Calculated properties

* Ba2CdTeO6 (R-3): r²SCAN+D3(BJ)-ATM electron band mass 0.28 mₑ